crystal	space group	case	functional	work function [eV]
(0001) hexagonal intermetallic MoPt<sub>3</sub>Pd<sub>3</sub> surface	P6<sub>3</sub>/m, hexagonal	slab thickness = 11.2 Å	DFT (r2SCAN)	5.2